Computed values

compound	symmetry	system	method	remark	formation enthalpy [eV/atom]
In5GaSb6	P3m1	-	DFT (PBE)	-	-0.11
RbNaPtI₆	#216	-	DFT (PBE)	doubtful: it includes the strain energy of another functional's geometry	-0.79
ordered Mg₀.₅Hg₀.₅O	#156	-	DFT (PBEsol)	-	-1.40
Pb2TiSnO6	Pmm2	-	TPSS	doubtful: it includes the strain energy of another functional's geometry	-1.94
ordered LiTa₀.₅Nb₀.₅O₃	#146	R3-type order, 40% pairs of dissimilar atoms	MACE-MPA-0 (machine-learned potential)	-	-2.66
ordered Mg₀.₅Cd₀.₂₅Zn₀.₂₅O	#6	-	r2SCAN meta-GGA	-	-2.15
BaLi₂SnSe₄	#121	-	r2SCAN meta-GGA	doubtful: it includes the strain energy of another functional's geometry	-1.36
Al7N4P3	R3m	-	DFT (PBEsol)	-	-0.78
Ta₃FeAl₂B	#227	-	DFT (PBE)	-	-0.49
Ta5MoN6	P-31m	-	DFT (PBEsol)	doubtful: it includes the strain energy of another functional's geometry	-1.07
Li₂SrTa₂S₇	#139	-	PET-OMAD-S (machine-learned potential)	-	-1.18
TiWO₅	#38	-	r2SCAN meta-GGA	doubtful: it includes the strain energy of another functional's geometry	-2.62